DFT results

Task: estimate the TASK result for an O vacancy near the interface of amorphous Y2O3 on amorphous SiO2 (5.3 Å into the amorphous Y2O3 from interface 1, at a site bonded to 3 Y) (remark: one site in one model; the same calculation in HSE06 missed its lab check).
Answer: Et − Ev (+1/0), a-Y2O3 3.94 eV